First-principles data

Formula, Method, E_rel (start = 0) [eV]
"Si: silicon with 2 N and 1 H added, in charge state +1, structure c59c39", PBEsol, -1.62